DFT results

compound & symmetry & case & method & remark & result \\
\hline
α-Al$_{2}$O$_{3}$ & R$\bar{3}$c, no. 167 & nearest-neighbor $\mathrm{F_{O}}$–$\mathrm{La_{Al}}$ pair, ground-state structure at each charge state q & HSE06 & its two charges lie on unlike sites or axes; it may have changed its form; not checked against measurements & thermodynamic transition level ε(+1/-1) relative to the valence band maximum under -2% biaxial strain in the (001) plane 6.960 eV \\
beta-Ga2O3 & C2/m & Ca on Ga's site next to Ti on Ga's site, in its lowest form at each charge & HSE06 & the supercell may bias an open shell's anisotropy; it may have changed its form; not checked against measurements & thermodynamic transition level ε(+1/0) relative to the valence band maximum under -2% biaxial strain in the (001) plane 0.513 eV \\
monoclinic ZrO$_{2}$ & P2$_{1}$/c, no. 14 & nearest-neighbor $\mathrm{La_{Zr}}$–$\mathrm{Nb_{Zr}}$ pair, ground-state structure at each charge state q & HSE06 & the supercell may bias an open shell's anisotropy; its two charges lie on unlike sites or axes; it may have changed its form; not checked against measurements & thermodynamic transition level ε(0/-1) relative to the valence band maximum under -2% biaxial strain in the (001) plane 4.265 eV \\
4H-SiC & P63mc & B on C's site next to S on C's site, in its lowest form at each charge & HSE06 & a charge isn't stable at this strain; not checked against measurements & thermodynamic transition level ε(0/-1) relative to the valence band maximum under -2% biaxial strain in the (001) plane 2.995 eV \\